1. β-phase Si3N4(0001) with surface group densities of 6.0 nm⁻² (NH2) and 6.0 nm⁻² (NH), reaction N-H* + Si2Cl6 → N-Si(SiCl3)Cl2* + HCl (first ligand exchange; SiCl3 = trichlorosilyl), 1.50 nm² cell: RPBE//r2SCAN+rVV10 (remark: r2SCAN+rVV10 missed its lab check on barriers) forward barrier, highest climb from a minimum to a saddle point 1.28 eV